DFT results

r²SCAN gives the (001) surface of BaPtAuSn2 in P4/nmm (ending in half a plane of Ba over Sn) a WF of 2.09 eV.

HSE gives a (0001)-oriented surface of aphthitalite (tripotassium sodium disulfate) (terminated by half a plane of Na over K, from the bulk band edges) an E_vac − E_CBM of -1.87 eV.